Calculated properties

Calculations on magnesium-site bismuth (Bi_Mg) in ordered Mg0.75Zn0.25O [No. 221] (16.7% Bi substitution) with PBE+U yield a calculated max. energy gap near EF of 1.731 eV and a calculated gap between the highest occupied and lowest unoccupied levels of 0.000 eV.